{"formula": "H + Os system (two neutral atoms in free space)", "case": "lowest-energy state found, separate α and β spatial orbitals", "xc": "scalar-relativistic r2SCAN", "number of excess majority-spin electrons at a distance of 1.3 Å": 3}
{"formula": "bare Ir(111)", "case": "N atom (in C6H18N3Si; bonded to 2 C and Si) of reacted SiH(NMe2)3 (split into C6H18N3Si (on Ir) and H (on Ir)), coverage 0.98 per nm²", "xc": "r2SCAN ΔSCF on r2SCAN+rVV10 geometries", "remark": "not checked against measurements; other products may be lower", "initial-state part of the N 1s shift (relative to N bonded to 2 C and Si in gaseous SiH(NMe2)3, after adding the adsorbate-free surface's work function) [eV]": 2.06}
{"formula": "CsCl-type NiAl(110) / C11b WSi2(110) junction", "case": "stacking from bottom to top, 8:5 coincidence cell, strain ≤ 1.6%, close-packed rows rotated by 24° from one crystal to the next", "xc": "PBEsol + spin-orbit coupling + Landauer transport", "remark": "the same calculation in r2SCAN missed its lab check on sharp joins of pure metals; an idealized interface; sensitive to the cell, as the crystal has few channels", "AR [fΩ m²]": 10.2, "average reflection probability for electrons incident from the lower NiAl [%]": 93.4, "mean electron reflection probability for incidence from the upper WSi₂ [%]": 48.3, "Landauer G/A [×10¹⁵ S/m²]": 0.06930}
{"formula": "regular Si-Si bond near the SiO₂/Si(001) interface", "case": "0.2 Å into the amorphous SiO2 from interface 2, total charge 0, reaction: Si-Si + HCl → Si-Cl + H-Si", "xc": "hybrid DFT (HSE06)", "remark": "one path at one site in one model; an end point may not be fully relaxed; the path dips below its end; not checked against measurements", "energy of reaction (final minus initial state) [eV]": 1.81}
{"formula": "I atom elimination from SiHFI₂ upon gas-phase electron capture to leave the SiHFI⁻ anion", "xc": "ωB97M-V//ωB97X-D3(BJ)", "remark": "not checked against measurements", "thermodynamic threshold (T = 0 K) [eV]": 0.66}
{"formula": "substitutional F at the O site in amorphous InGaZnO₄", "case": "O site, defect-free cell: d(O–Zn) = 1.97 Å, d(O–Ga) = 2.01 Å, d(O–In) = 2.11, 2.54 Å", "xc": "HSE06 (relaxed in HSE06)", "remark": "a learned potential made the glass; not checked against measurements; one site in one model; includes a lasting rearrangement of the glass; a lower form of another sort isn't counted", "(+1/-1) transition level below the conduction band [eV]": -0.76}
{"formula": "anatase (titanium dioxide)", "case": "Ni at the Ti position, most stable geometry for each charge state", "xc": "DD-r2SCAN", "remark": "not checked against measurements", "charge-state -2 relaxation volume, Fermi level pinned to the valence band edge [Å^3]": 2.3, "defect relaxation volume in charge state -2 at EF = E_CBM [Å^3]": 2.8}
{"formula": "otherwise H-covered Si(001)-2×1", "case": "band of the symmetric Si-H stretch of SiH3 bonded to Si (2 modes per cell) at the reacting site after the step Si2H6(g) → SiH3* + SiH3* (at the two atoms of one dimer (bare Si and bare Si)), 2.4 nm² cell", "xc": "DFT (PBEsol)", "remark": "not checked against measurements; the product may have lower forms", "surface-normal component of the infrared intensity per cell [km/mol]": 29}
{"formula": "the gas-phase dissociative ionization e⁻ + SbH2Et → SbHEt + H⁺ + 2 e⁻", "xc": "B2GP-PLYP-D3(BJ)//ωB97X-D3(BJ)", "remark": "not checked against measurements", "thermodynamic threshold (T = 0 K) [eV]": 16.30}
{"formula": "subsurface interstitial H under the stepped Ru(10-15) surface", "case": "1.0 H atoms/nm², most stable site up to 2.15 Å deep", "xc": "rev-vdW-DF2", "maximum host-atom displacement Δr_max [Å]": 0.09, "energy penalty for host lattice deformation [eV]": 0.13}
{"formula": "an isolated pair of neutral Ga and Hg atoms", "case": "lowest electronic state found, spin-unrestricted", "xc": "scalar-relativistic Hartree-Fock", "remark": "unlike r2SCAN's", "number of excess majority-spin electrons at a distance of 1.3 Å": 3, "number of excess majority-spin electrons at a distance of 1.4 Å": 3, "number of excess majority-spin electrons at a distance of 1.5 Å": 3}
{"formula": "elementary step MoNF₂* → MoNF* + F* on β-Mo₂N(001) (Mo/N termination)", "xc": "optB88-vdW//rev-vdW-DF2", "remark": "this method puts whole depositions too far uphill", "reaction energy at infinite separation of the adsorbed species [eV]": 0.02}
{"formula": "cubic gallium antimonide", "sg": "No. 216", "case": "(111) CTB, rotational twin, in-plane biaxial tension, ε = +2%", "xc": "HSE06 on r2SCAN geometries", "remark": "not checked against measurements", "fault energy per unit area [mJ/m²]": 26.0}
{"formula": "O⁺ fragment ion production via e⁻ + PbOCl₂ → PbCl₂ + O⁺ + 2e⁻ in the gas phase", "xc": "r2SCAN-D4//ωB97X-D3(BJ)", "remark": "not checked against measurements", "thermodynamic threshold (T = 0 K) [eV]": 14.77}
{"formula": "bare W(110) slab", "case": "bis(diethylamino)silane adsorbed, 1.13 nm² of surface per supercell", "xc": "transition-state theory on rev-vdW-DF2//r2SCAN+rVV10", "remark": "this method missed its lab check on desorption; crowded by its periodic images", "Arrhenius activation energy for molecular desorption (250 °C) [eV]": 3.48, "lg(k_des/s⁻¹), molecular desorption, T = 150 °C": -20.7, "lg(k_des/s⁻¹), molecular desorption, T = 250 °C": -12.7, "lg(k_des/s⁻¹), molecular desorption, T = 350 °C": -7.4, "lg(k_des/s⁻¹), molecular desorption, T = 450 °C": -3.5}
{"formula": "third intermediate in the aqueous cleavage of the Si-N bond of SiF3-N(SiH3)2 (a cluster model of silicon nitride) by HF2⁻", "case": "3 further explicit waters, etchant at 1 mol/L, associative path; at this point: adduct", "xc": "ωB97M-V/SMD//B3LYP-D4", "Wiberg bond order (WBO) of the silicon–nitrogen bond to the leaving group": 0.41, "IAO atomic charge at the Si centre [e]": 1.98, "IAO charge on the leaving N [e]": -1.10}